DFT results

Neutral V_Si (4-fold site) in orthorhombic CaZn2Si2 in Imm2 (25 atoms/cell) was studied in DFT-PBE, where its average nearest-neighbor outward relaxation at the defect site equals 0.009 Å and its largest displacement magnitude among host-lattice atoms equals 0.096 Å.

Within DFT-PBE, a neutral Si vacancy in Si2GeO6 in C2 (36-atom cell) is found to have an average nearest-neighbor outward relaxation at the defect site of -0.056 Å and a largest displacement magnitude among host-lattice atoms of 0.525 Å.

Within DFT-PBE, neutral V_S in rhombohedral Cu3NbSe3S in R3m (32 atoms/cell) is found to have an average nearest-neighbor outward relaxation at the defect site of -0.073 Å and a largest displacement magnitude among host-lattice atoms of 0.142 Å.

Neutral V_In in orthorhombic Sc2AlInN4 in Pmm2 (32-atom supercell, -1.6% in-plane biaxial strain, (001)-oriented in the ordered crystal's frame) was studied in DFT-PBEsol, where its average nearest-neighbor outward relaxation at the defect site equals 0.030 Å and its largest displacement magnitude among host-lattice atoms equals 0.101 Å.

Within DFT-PBE, neutral V_Cd (6-fold site) in hexagonal Cd2Mn3O8 in P63mc (26 atoms/cell) is found to have an average nearest-neighbor outward relaxation at the defect site of 0.098 Å and a largest displacement magnitude among host-lattice atoms of 0.139 Å.

Within DFT-PBEsol, a neutral Hf-on-Zr antisite in HfZrO4 in P-421m (24-atom cell) is found to have an average nearest-neighbor outward relaxation at the defect site of -0.010 Å and a largest displacement magnitude among host-lattice atoms of 0.013 Å.

Within DFT-PBE, a neutral Zn-on-Ti antisite in Zn2TiO4 in P4122 (28-atom cell) is found to have an average nearest-neighbor outward relaxation at the defect site of 0.095 Å and a largest displacement magnitude among host-lattice atoms of 0.140 Å.

Within DFT-PBE, neutral V_Ge (site 1 of 9) in monoclinic ordered Ge0.75Si0.25 in Cm (36 atoms/cell) is found to have an average nearest-neighbor outward relaxation at the defect site of -0.268 Å and a largest displacement magnitude among host-lattice atoms of 0.406 Å.